DFT results

CuZr2Hf (P4/mmm, #123)
functional: r²SCAN+D3(BJ)-ATM+SOC
remark: doubtful: it includes the strain energy of another functional's geometry
E_form: -0.09 eV per atom